First-principles data

formula & symmetry & case & functional & remark & classical activation energy for hole capture at charge 0, from the CC diagram [eV] \\
\hline
wurtzite ZnO & P63mc & Co on Zn's site, net spin 4 μB at charge +1 and 3 μB at charge 0 & HSE & from an extrapolated curve; such barriers missed their lab check, and real ones can be far lower & 0.01 \\